Simulation summary

Se_P in Pd₅CdP (space group P4/mmm, no. 123) (sublattice concentration 1/4) was studied in r2SCAN, where its cell length a equals 3.962 Å, its unit cell dimension c equals 7.005 Å, its average bond length at the dopant site (8 nearest neighbors) equals 2.499 Å and its relative change in volume per atom equals 1.462 %.
A neutral Ta vacancy in Ta2NbRu (space group Fm-3m) (32-atom cell, from the pure elements) was studied in rev-vdW-DF2 (remark: doubtful: it includes the strain energy of another functional's geometry), where its formation enthalpy equals 4.08 eV.
Within MS1, Arᵢ⁰ in La₃Ru₂ (space group R-3c, no. 167) (30-atom host supercell, La-rich regime) (remark: doubtful: it includes the strain energy of another functional's geometry) is found to have a formation enthalpy of 2.39 eV.
Within vdW-DF-cx, PdAgS₄ (0 1 0) (space group P2/c, no. 13) (d_slab = 11.6 Å) (remark: doubtful: it includes the strain energy of another functional's geometry) is found to have a surface energy of 0.45 J/m².
Nb₃IrPt₂ (1 0 1) (space group P4/mmm, no. 123) (d_slab = 5.5 Å) was studied in BLYP, where its work function φ equals 3.95 eV.
Within HISS, V_O⁰ (site 3 of 8) in BaSr₃Zr₄O₁₂ (space group Pm, no. 6) (supercell of 40 atoms) is found to have a calculated width of the largest electronic gap close to EF of 4.233 eV and a calculated HOMO-LUMO gap of 1.678 eV.
Within HSE06, the (110) surface of YScN2 (space group I41/amd) (16.6 Å film) is found to have an IP of 3.55 eV.
RuIr₂Cu₂Al₄ (1 0 0) (space group I-4m2, no. 119) (d_slab = 8.1 Å) was studied in HSE06 (remark: doubtful: it includes the strain energy of another functional's geometry), where its surface energy equals -0.03 J/m².
P substituting for Se in AgZn2GaSe4 (space group I-42m) (1 in 16) was studied in PET-OMat-S (machine-learned potential), where its energy of substitution equals 1.17 eV.
S substituting for Cl in CsMgTlCl6 (space group P312) (1 in 18) was studied in HSE06, where its calculated width of the largest electronic gap close to EF equals 2.788 eV, its calculated HOMO-LUMO gap equals 2.122 eV, its net spin magnetisation per cell equals 1 μ_B and its largest single-site spin moment (m_max) equals 0.733 μ_B.
Within HSEsol, a (100) thin film of Ta₄N₅ (thickness ≈ 14 Å, C substituted for the outermost N) (remark: doubtful) is found to have a work function φ of 3.73 eV.
NbVMn₂ (1 1 0) (space group P4/mmm, no. 123) (d_slab = 4.1 Å) was studied in PBEsol (remark: doubtful), where its ⟨dNN⟩ equals 2.335 Å, its vertical distance between the film's topmost and bottommost nuclei equals 2.312 Å and its minimum atomic pair distance r_min equals 2.280 Å.
Within r2SCAN, FeZn (space group P4/mmm, no. 123) is found to have a total magnetic moment per atom of 1.26 μ_B/atom.
Li_Mg (site 1 of 3) in ordered Mg₀.₇₅Zn₀.₂₅O (space group Cm, no. 8) (sublattice concentration 1/12) was studied in r²SCAN+D3(BJ), where its net spin magnetisation per cell equals 0.999 μ_B and its largest single-site spin moment (m_max) equals 0.163 μ_B.
P substituting for Se in TlAuSe (space group C2/m) (1 in 12) was studied in r2SCAN, where its DOS near EF (about ±0.4 eV) equals 0.157 states/eV per atom.
WCoPt₂ (1 0 0) (space group I4/mmm, no. 139) (d_slab = 7.5 Å) was studied in BEEF-vdW, where its DOS near EF (about ±0.2 eV) equals 0.989 states/eV per atom, its degree of spin polarisation around EF equals -39.53 % and its largest single-site spin moment (m_max) equals 1.617 μ_B.
Within PBEsol, CaZn₂GaAl (1 0 0) (space group I-4m2, no. 119) (d_slab = 6.1 Å) is found to have a work function φ of 3.85 eV.
Ti₂In₂N (space group R-3m, no. 166) was studied in HSE06 (remark: doubtful: it includes the strain energy of another functional's geometry), where its formation energy equals -0.88 eV/atom.
RbYIn₂I₆ (space group R3, no. 146) was studied in DD-RSH-CAM, where its calculated band gap equals 3.82 eV.
Sr₂Pt₂InSn₃ (0 1 0) (space group Cm, no. 8) (d_slab = 6.6 Å) was studied in r2SCAN, where its work function φ equals 3.73 eV.
A (10-10) thin film of GdLa₂O₃ (slab thickness of about 9 Å, surface indexed in the ordered cell) was studied in PBEsol, where its DOS near EF (about ±0.2 eV) equals 0.454 states/eV per atom, its degree of spin polarisation around EF equals -3.56 % and its largest single-site spin moment (m_max) equals 6.749 μ_B.
Au_Co (next to 5 Hf and 2 Zr) in ordered Hf₁.₅Zr₀.₅Co (space group Pmc2₁, no. 26) (sublattice concentration 1/8) was studied in r2SCAN, where its energy of substitution equals -0.40 eV.
ordered In₀.₂Ga₀.₈Sb (space group I-4, no. 82) was studied in HSE06, where its formation energy equals -0.24 eV/atom.
Within r²SCAN+rVV10, Ru₂CoCu₂Al₅ (space group P4mm, no. 99) is found to have a DOS near EF (about ±0.4 eV) of 0.383 states/eV per atom, a degree of spin polarisation around EF of 0.93 % and a largest single-site spin moment (m_max) of 0.661 μ_B.